Simulation summary

tetragonal Pt2CuIn (space group P4/mmm) / r²SCAN / plasma frequency 5.01 eV / RMS Fermi velocity 7.64 ×10⁵ m/s / product of electrical resistivity ρ and carrier mean free path λ 15.9 ×10⁻¹⁶ Ω m² / smallest principal plasma frequency 4.44 eV / ħω_p (max) 6.00 eV / resistivity–mean free path product along the best axis 11.9 ×10⁻¹⁶ Ω m²
Ti2AsSe2 (space group R-3m) / r²SCAN+rVV10 / plasma frequency 3.08 eV / RMS Fermi velocity 3.86 ×10⁵ m/s / product of electrical resistivity ρ and carrier mean free path λ 21.1 ×10⁻¹⁶ Ω m² / smallest principal plasma frequency 1.50 eV / ħω_p (max) 3.62 eV / resistivity–mean free path product along the best axis 15.5 ×10⁻¹⁶ Ω m²
tetragonal Ni5Zn4 (space group I4/mmm) / r²SCAN / plasma frequency 3.91 eV / RMS Fermi velocity 3.43 ×10⁵ m/s / product of electrical resistivity ρ and carrier mean free path λ 12.3 ×10⁻¹⁶ Ω m² / smallest principal plasma frequency 3.66 eV / ħω_p (max) 4.39 eV / resistivity–mean free path product along the best axis 9.67 ×10⁻¹⁶ Ω m²
hexagonal Hf6NiAs2 (space group P-62m) / r²SCAN / plasma frequency 3.43 eV / RMS Fermi velocity 3.81 ×10⁵ m/s / product of electrical resistivity ρ and carrier mean free path λ 16.2 ×10⁻¹⁶ Ω m² / smallest principal plasma frequency 1.77 eV / ħω_p (max) 5.39 eV / resistivity–mean free path product along the best axis 6.69 ×10⁻¹⁶ Ω m²
BaCu2Sn2 (space group I4/mmm) / r²SCAN / plasma frequency 5.13 eV / RMS Fermi velocity 7.97 ×10⁵ m/s / product of electrical resistivity ρ and carrier mean free path λ 15.4 ×10⁻¹⁶ Ω m² / smallest principal plasma frequency 4.95 eV / ħω_p (max) 5.47 eV / resistivity–mean free path product along the best axis 15.0 ×10⁻¹⁶ Ω m²
Y4Ga2Si5 (space group P2/m) / r²SCAN / plasma frequency 3.73 eV / RMS Fermi velocity 6.41 ×10⁵ m/s / product of electrical resistivity ρ and carrier mean free path λ 23.9 ×10⁻¹⁶ Ω m² / smallest principal plasma frequency 3.24 eV / ħω_p (max) 4.52 eV / resistivity–mean free path product along the best axis 18.1 ×10⁻¹⁶ Ω m²
tetragonal Sc4IrPd3 (space group P4/mmm) / r²SCAN / plasma frequency 5.38 eV / RMS Fermi velocity 5.76 ×10⁵ m/s / product of electrical resistivity ρ and carrier mean free path λ 10.6 ×10⁻¹⁶ Ω m² / smallest principal plasma frequency 5.33 eV / ħω_p (max) 5.40 eV / resistivity–mean free path product along the best axis 10.1 ×10⁻¹⁶ Ω m²
Ca2Co (space group I4/mmm) / r²SCAN / plasma frequency 1.28 eV / RMS Fermi velocity 1.65 ×10⁵ m/s / product of electrical resistivity ρ and carrier mean free path λ 68.6 ×10⁻¹⁶ Ω m² / smallest principal plasma frequency 1.02 eV / ħω_p (max) 1.40 eV / resistivity–mean free path product along the best axis 53.8 ×10⁻¹⁶ Ω m²
rhombohedral Zr2AsTe2 (space group R-3m) / r²SCAN+rVV10 / plasma frequency 3.63 eV / RMS Fermi velocity 6.30 ×10⁵ m/s / product of electrical resistivity ρ and carrier mean free path λ 24.1 ×10⁻¹⁶ Ω m² / smallest principal plasma frequency 1.85 eV / ħω_p (max) 4.24 eV / resistivity–mean free path product along the best axis 17.6 ×10⁻¹⁶ Ω m²
tetragonal Mg5CuAg4 (space group P4/mmm) / r²SCAN / plasma frequency 8.20 eV / RMS Fermi velocity 12.8 ×10⁵ m/s / product of electrical resistivity ρ and carrier mean free path λ 9.66 ×10⁻¹⁶ Ω m² / smallest principal plasma frequency 8.08 eV / ħω_p (max) 8.25 eV / resistivity–mean free path product along the best axis 9.38 ×10⁻¹⁶ Ω m²
orthorhombic Ca2Pt5Au5 (space group Pmmm) / r²SCAN / plasma frequency 4.29 eV / RMS Fermi velocity 6.21 ×10⁵ m/s / product of electrical resistivity ρ and carrier mean free path λ 17.7 ×10⁻¹⁶ Ω m² / smallest principal plasma frequency 3.65 eV / ħω_p (max) 5.01 eV / resistivity–mean free path product along the best axis 14.5 ×10⁻¹⁶ Ω m²
rhombohedral SrCa2Al9 (space group R-3m) / r²SCAN / plasma frequency 4.20 eV / RMS Fermi velocity 5.61 ×10⁵ m/s / product of electrical resistivity ρ and carrier mean free path λ 16.8 ×10⁻¹⁶ Ω m² / smallest principal plasma frequency 4.18 eV / ħω_p (max) 4.22 eV / resistivity–mean free path product along the best axis 16.8 ×10⁻¹⁶ Ω m²
ScAgGe (space group Pnma) / r²SCAN / plasma frequency 1.04 eV / RMS Fermi velocity 2.55 ×10⁵ m/s / product of electrical resistivity ρ and carrier mean free path λ 132 ×10⁻¹⁶ Ω m² / smallest principal plasma frequency 0.66 eV / ħω_p (max) 1.46 eV / resistivity–mean free path product along the best axis 73.1 ×10⁻¹⁶ Ω m²
trigonal Ti8Al4CO3 (space group P-3m1) / r²SCAN / plasma frequency 2.47 eV / RMS Fermi velocity 2.28 ×10⁵ m/s / product of electrical resistivity ρ and carrier mean free path λ 20.3 ×10⁻¹⁶ Ω m² / smallest principal plasma frequency 1.19 eV / ħω_p (max) 2.91 eV / resistivity–mean free path product along the best axis 14.7 ×10⁻¹⁶ Ω m²
Ba3Zn3Al (space group Cmcm) / r²SCAN / plasma frequency 1.89 eV / RMS Fermi velocity 2.85 ×10⁵ m/s / product of electrical resistivity ρ and carrier mean free path λ 41.4 ×10⁻¹⁶ Ω m² / smallest principal plasma frequency 1.19 eV / ħω_p (max) 2.62 eV / resistivity–mean free path product along the best axis 22.4 ×10⁻¹⁶ Ω m²
NbZn5 (space group Cmmm) / r²SCAN / plasma frequency 4.69 eV / RMS Fermi velocity 6.84 ×10⁵ m/s / product of electrical resistivity ρ and carrier mean free path λ 16.5 ×10⁻¹⁶ Ω m² / smallest principal plasma frequency 4.07 eV / ħω_p (max) 5.64 eV / resistivity–mean free path product along the best axis 12.0 ×10⁻¹⁶ Ω m²
ScTiRhPt (space group F-43m) / r²SCAN / plasma frequency 5.67 eV / RMS Fermi velocity 4.58 ×10⁵ m/s / product of electrical resistivity ρ and carrier mean free path λ 7.15 ×10⁻¹⁶ Ω m²
orthorhombic Hf2Co2Al (space group Cmmm) / r²SCAN / plasma frequency 3.19 eV / RMS Fermi velocity 3.66 ×10⁵ m/s / product of electrical resistivity ρ and carrier mean free path λ 18.9 ×10⁻¹⁶ Ω m² / smallest principal plasma frequency 1.76 eV / ħω_p (max) 3.85 eV / resistivity–mean free path product along the best axis 13.3 ×10⁻¹⁶ Ω m²
orthorhombic La2Mg5 (space group Ibam) / r²SCAN / plasma frequency 1.71 eV / RMS Fermi velocity 2.66 ×10⁵ m/s / product of electrical resistivity ρ and carrier mean free path λ 49.4 ×10⁻¹⁶ Ω m² / smallest principal plasma frequency 1.67 eV / ħω_p (max) 1.74 eV / resistivity–mean free path product along the best axis 48.4 ×10⁻¹⁶ Ω m²
rhombohedral Ca2Pd5Au12 (space group R-3m) / r²SCAN / plasma frequency 4.47 eV / RMS Fermi velocity 6.59 ×10⁵ m/s / product of electrical resistivity ρ and carrier mean free path λ 17.4 ×10⁻¹⁶ Ω m² / smallest principal plasma frequency 4.03 eV / ħω_p (max) 5.24 eV / resistivity–mean free path product along the best axis 13.2 ×10⁻¹⁶ Ω m²
tetragonal ZrTi2Cu (space group P4/mmm) / r²SCAN / plasma frequency 2.86 eV / RMS Fermi velocity 2.59 ×10⁵ m/s / product of electrical resistivity ρ and carrier mean free path λ 16.9 ×10⁻¹⁶ Ω m² / smallest principal plasma frequency 2.04 eV / ħω_p (max) 3.19 eV / resistivity–mean free path product along the best axis 13.7 ×10⁻¹⁶ Ω m²
cubic Hf3NbO (space group Pm-3m) / r²SCAN / plasma frequency 4.62 eV / RMS Fermi velocity 5.44 ×10⁵ m/s / product of electrical resistivity ρ and carrier mean free path λ 12.9 ×10⁻¹⁶ Ω m²
orthorhombic ScNiAl (space group Pnma) / r²SCAN / plasma frequency 3.51 eV / RMS Fermi velocity 4.08 ×10⁵ m/s / product of electrical resistivity ρ and carrier mean free path λ 17.4 ×10⁻¹⁶ Ω m² / smallest principal plasma frequency 2.78 eV / ħω_p (max) 3.89 eV / resistivity–mean free path product along the best axis 14.2 ×10⁻¹⁶ Ω m²
Sc6Al2N (space group Fm-3m) / r²SCAN / plasma frequency 2.73 eV / RMS Fermi velocity 2.49 ×10⁵ m/s / product of electrical resistivity ρ and carrier mean free path λ 17.1 ×10⁻¹⁶ Ω m² / current spin polarization 3 %
rhombohedral Rh2AgB (space group R-3m) / r²SCAN / plasma frequency 6.29 eV / RMS Fermi velocity 6.54 ×10⁵ m/s / product of electrical resistivity ρ and carrier mean free path λ 8.59 ×10⁻¹⁶ Ω m² / smallest principal plasma frequency 5.62 eV / ħω_p (max) 6.59 eV / resistivity–mean free path product along the best axis 7.35 ×10⁻¹⁶ Ω m²
Pd12CuGa3 (space group P4/mmm) / r²SCAN / plasma frequency 3.60 eV / RMS Fermi velocity 2.96 ×10⁵ m/s / product of electrical resistivity ρ and carrier mean free path λ 13.5 ×10⁻¹⁶ Ω m² / smallest principal plasma frequency 3.21 eV / ħω_p (max) 3.78 eV / resistivity–mean free path product along the best axis 12.3 ×10⁻¹⁶ Ω m²
monoclinic AgGeIrO6 (space group C2/c) / r²SCAN / plasma frequency 0.67 eV / RMS Fermi velocity 1.42 ×10⁵ m/s / product of electrical resistivity ρ and carrier mean free path λ 164 ×10⁻¹⁶ Ω m² / smallest principal plasma frequency 0.45 eV / ħω_p (max) 0.80 eV / resistivity–mean free path product along the best axis 116 ×10⁻¹⁶ Ω m²
NiAs-type CrSe / r²SCAN / plasma frequency 2.74 eV / RMS Fermi velocity 4.16 ×10⁵ m/s / product of electrical resistivity ρ and carrier mean free path λ 30.6 ×10⁻¹⁶ Ω m² / smallest principal plasma frequency 2.19 eV / ħω_p (max) 3.58 eV / resistivity–mean free path product along the best axis 18.5 ×10⁻¹⁶ Ω m²
ZrFeRhSi2 (space group I-4m2) / r²SCAN / plasma frequency 3.01 eV / RMS Fermi velocity 3.01 ×10⁵ m/s / product of electrical resistivity ρ and carrier mean free path λ 17.3 ×10⁻¹⁶ Ω m² / smallest principal plasma frequency 2.71 eV / ħω_p (max) 3.54 eV / resistivity–mean free path product along the best axis 13.4 ×10⁻¹⁶ Ω m²
orthorhombic TaWB2 (space group Pmc21) / r²SCAN / plasma frequency 5.66 eV / RMS Fermi velocity 5.95 ×10⁵ m/s / product of electrical resistivity ρ and carrier mean free path λ 10.4 ×10⁻¹⁶ Ω m² / smallest principal plasma frequency 5.20 eV / ħω_p (max) 6.20 eV / resistivity–mean free path product along the best axis 9.38 ×10⁻¹⁶ Ω m²
hexagonal LuPtIn (space group P-62m) / r²SCAN / plasma frequency 4.11 eV / RMS Fermi velocity 4.47 ×10⁵ m/s / product of electrical resistivity ρ and carrier mean free path λ 15.1 ×10⁻¹⁶ Ω m² / smallest principal plasma frequency 3.31 eV / ħω_p (max) 5.36 eV / resistivity–mean free path product along the best axis 9.15 ×10⁻¹⁶ Ω m²
tetragonal FeNi3 (space group I4/mmm) / r²SCAN / plasma frequency 6.34 eV / RMS Fermi velocity 3.98 ×10⁵ m/s / product of electrical resistivity ρ and carrier mean free path λ 8.14 ×10⁻¹⁶ Ω m² / smallest principal plasma frequency 6.31 eV / ħω_p (max) 6.40 eV / resistivity–mean free path product along the best axis 7.56 ×10⁻¹⁶ Ω m²